SevenNet-0 (machine-learned potential) gives orthorhombic NaLuRhSb in Imm2, no. 44 a bulk modulus of 88 GPa.